Computed values

In-Ga-O in the amorphous phase (In:Ga at. ratio 1:5), O atom (bonded to 3 Ga at 1.87 to 1.92 Å), defect-free quenched configuration #2 by r2SCAN with semicore states (remark: such values missed their lab check; a learned potential made the glass) => ¹⁷O quadrupolar coupling constant C_Q 7.03 MHz
the gas-phase dissociative electron attachment e⁻ + (CF3)2CHOH → CF3CHCF3⁻ + OH, parent molecule: hexafluoroisopropanol by r2SCAN-D4//ωB97X-D3(BJ) (remark: not checked against measurements) => thermochemical threshold at 0 K 1.34 eV
interfacial N in the Ru(0001)/Ti(0001) coincidence cell, one solute per 1.01 nm² of interface, lattice-matched at 16:13 surface cells with a 13.9° twist, mismatch strain of 2.2% and 2.2% taken up by Ti by RPBE (remark: not checked against measurements; an idealized interface, with no sites tried inside the Ti) => solute binding energy at the most stable site relative to an interstitial site in bulk Ru, negative if bound -3.58 eV
CHNH* → CNH* + H* on Al/Sc-terminated Al₃Sc(111) by RPBE//rev-vdW-DF2 (remark: not checked against measurements) => energy change of the surface reaction, each species adsorbed on its own 0.83 eV
NiSi₂ (nickel disilicide) in Fm3̄m, unsupported 0.62-nm-thick nanosheet with (111) faces, made, 6 atomic planes, both surfaces ending in Si 0.78 Å above the adjacent Ni plane as cut, ordered Cl overlayer adsorbed on the upper surface at a coverage of 8 atoms nm⁻² by r²SCAN => Cl height above the topmost atom of the film 2.05 angstrom, shortest Cl(ads)–Si interatomic distance 2.05 angstrom
Pd₃La₇ in P6₃mc, crystal structure from r2SCAN by r2SCAN+SOC => average Fermi velocity 2.01 ×10⁵ m/s
bare TiN(100), reaction MoO2Cl2 → MoO2Cl* + Cl* at a full inhibitor layer of benzotriazole (bound by benzotriazole → C6H4N3* + ½ H2; 5.0 per nm²), 1.78 nm² cell by rev-vdW-DF2//r2SCAN+rVV10 (remark: not checked against measurements; its electronic state is in doubt) => energy of the transition state with respect to the separated reactants 2.59 eV, transition-state energy relative to the adsorbed state 3.00 eV, transition-state destabilization by the inhibitor (positive if raised), inhibited minus uninhibited surface at their respective best sites 5.84 eV
the gas-phase dissociative ionization e⁻ + AlCl(NHtBu) → Al(NHtBu) + Cl⁺ + 2 e⁻ by CCSD(T)//ωB97X-D3(BJ) (remark: not checked against measurements) => thermochemical threshold at 0 K 16.20 eV
InGaZnO₄ in a low-density amorphous state at 4.75 g/cm³, Zn atom (bonded to 4 O; 3.80 Å from the defect) at an O vacancy holding two H (charge 0; as two H on metals; the missing O was bonded to 2 In and 1 Ga; nearest metals Ga at 1.7 Å, In at 2.0 Å, In at 2.4 Å, Ga at 3.3 Å and Zn at 3.8 Å) by r²SCAN (remark: not checked against measurements; a learned potential made the glass; with the core hole its sign may differ) => initial-state Zn 1s core-level binding energy shift relative to the Zn average in the defect-free film 0.60 eV, initial-state chemical shift of the Zn 1s XPS binding energy from the same atom's defect-free value 0.19 eV
non-crystalline HfO₂ carrying 6.7 OH per nm² of surface, C atom (bonded to 3 H and Si; one of 3 alike) of intact adsorbed SiMe3Cl, adsorbed at a surface density of 0.84 × 10¹⁴ per cm² by r2SCAN ΔSCF on r2SCAN+rVV10 geometries (remark: its lab check passed, but had no case like this; one small patch, and a learned potential made the glass) => C 1s BE (vs. E_vac of the adsorbate-free surface, one-point calibration to experiment) 289.20 eV
one Al atom on a free-standing 1H-WSe₂ monolayer with an Se tetravacancy, two adjacent sites vacant in both the top and bottom faces, at the highest point of the minimum-energy path through the sheet by r2SCAN+rVV10 => energy cost of deforming the sheet 2.57 eV
otherwise clean 2×1 surface of fully strained Si₀.₅Ge₀.₅(001) on Si, in-plane strain −2.0%, reaction SiCl3* → SiCl2* + Cl* (decomposition of an adsorbed fragment; the group's Cl moves to a surface Si atom that is two bonds from its site, and its Si atom bonds to a surface Ge atom that is two bonds from its site) at the two atoms of one dimer (Si-SiCl3 and Si-Cl), 2.36 nm² simulation cell by rev-vdW-DF2//r2SCAN+rVV10 (remark: not checked against measurements; a state with two lone dangling bonds may have a lower, spin-polarized form; one random arrangement of the alloy; the reference surface relaxed to a lower form) => reaction energy, E(products) − E(reactants) 0.23 eV
wurtzite-type ZnO(0001) capacitor with Si-terminated CoSi₂(111) electrodes at zero bias, ferroelectric thickness 8 cation layers, mismatch strain applied to fluorite-phase CoSi₂, abrupt junctions, one domain by r2SCAN+rVV10 (remark: not checked against measurements; an electrode reconstructed; carriers spilled into the film in r2SCAN+rVV10, so barriers and fields reflect a pinned band edge, not the interface) => out-of-plane polarization change ΔPz from the layered hexagonal phase to the film-center structure at zero field 87.7 μC/cm2, electric displacement field at the center of the film 89.9 μC/cm2
isolated slab with 5 metal-atom layers built from bulk P21/c Hf₀.₅Zr₀.₅O₂ in the (1̄11) orientation, clean surfaces, Hf and Zr occupying alternate lattice planes by r2SCAN+rVV10 (remark: the same calculation in HSE06 missed its lab check; the k-mesh can miss a band edge) => ionisation energy I from bulk Ev (mean of top and bottom faces) 7.21 eV
NH₂/NH-terminated β-Si₃N₄(0001) (6.0 NH₂ nm⁻², 6.0 NH nm⁻²), band of the rock of CH2 bonded to C and N (mixed with the rock of CH3 bonded to C; the higher in wavenumber of 2 such; one mode per cell) at the reacting site after the step N-H* + Hf(NEtMe)4 → N-Hf(NEtMe)3* + HNEtMe, slab model with a cell area of 1.5 nm² by r2SCAN+rVV10 (remark: such values missed their lab check in r2SCAN+rVV10; the product may have lower forms) => harm. freq. 1160 cm-1
transjordanite (dinickel phosphide), crystal structure from r2SCAN by LAK => average Fermi velocity 3.56 ×10⁵ m/s
clean Cu(111), reaction C4H10O3P* + H2 → BuPO3H2 + H* at a full inhibitor layer of butylphosphonic acid (bound by BuPO3H2 → PC4H10O3* + ½ H2; 5.4 per nm²), 1.48 nm² periodic slab model by RPBE//r2SCAN+rVV10 (remark: r2SCAN+rVV10 missed its lab check on layers' densities and losses) => energy change of reaction from isolated reactants to adsorbed products -0.18 eV, reaction energy from the separated reactants to the separated products -1.71 eV, desorption energy E_des of the gas-phase product -1.53 eV
monoclinic (P21/c) HfO2 with B on 6.25% of the cation sites and compensating vacancies on 1.56% of the O sites, stress-free, one quasi-random Hf30B2O63 cell by HSE06 => ⟨ε^S⟩, static relative permittivity 16.0, smallest principal component of the clamped static dielectric tensor 14.2, intermediate principal component of the static permittivity tensor (clamped) 16.3, ε_max^S (static, largest principal value) 17.6
VN (vanadium nitride) in P6̄m2, substitutional Cu impurity at the vanadium site by optB86b-vdW on r2SCAN geometries (remark: not checked against measurements) => E_sol(Cu), μ_Cu = E_bulk(Cu), μ_V = E_bulk(V) 4.70 eV
the reaction CH2C(C)C* → CHC(C)C* + H* on Ni(111) by harmonic transition-state theory on r2SCAN+rVV10//rev-vdW-DF2 (remark: the same calculation in rev-vdW-DF2 missed its lab check on barriers) => log10 of the forward rate constant in s⁻¹ at 200 °C 3.9, log10 of the forward rate constant in s⁻¹ at 300 °C 5.4, log10 of the forward rate constant in s⁻¹ at 400 °C 6.5, log10 of the reverse rate coefficient in s⁻¹ per surface site at 300 °C, for unit coverages of the reacting species 8.5
SnO2 (P42/mnm) with F on 2.08% of the O sites (1.1×10²¹ cm⁻³), periodic array of neutral dopants, at the undoped r2SCAN lattice, no spin-orbit coupling by LAK on r2SCAN geometries (remark: not checked against measurements) => Ω_cell × rms electron–dopant matrix element Mkk′ for k and k′ 0.65 Å⁻¹ apart at 1.50 eV from the band edge 43 eV Å³
AlCl3I adsorbed on Al-terminated Al3Ti(110) by r2SCAN+rVV10//rev-vdW-DF2 (remark: the same calculation in rev-vdW-DF2 missed its lab check; some starts fell apart, so it may be short-lived) => formation energy relative to Al(s), HCl(g), HI(g) and H₂(g) -5.99 eV
ionizing collision of an electron with a free PtF₃ molecule producing PtF₂ + F⁺ + 2e by ωB97M-V//ωB97X-D3(BJ) (remark: not checked against measurements) => thermochemical threshold at 0 K 19.71 eV
a stack of α-In2Se3 (fourfold side down), α-In2Se3 (fourfold side up) and α-In2Se3 (fourfold side down) (bottom to top) in AbBcA BaCcB CaAbC stacking, sites lettered from the bottom, anions in capitals by HSE06 on r2SCAN+rVV10 geometries (remark: not checked against measurements) => average electrostatic potential at the atoms of layer 2 relative to those of layer 1 (layers numbered from the bottom) 19.4 mV, average electrostatic potential at the atoms of layer 3 relative to those of layer 2 (layers numbered from the bottom) -9.1 mV